First-principles data

Calculations on LuInGa2O6 (R3) with MACE-MPA-0 (machine-learned potential) (remark: without LO-TO splitting) yield an ω_max(Γ) of 614 cm^-1. With PBE+U, we obtain for Ag1 Cr1 F6 Sr1 (P-31c, trigonal) a maximum local spin moment of 2.920 Bohr magnetons.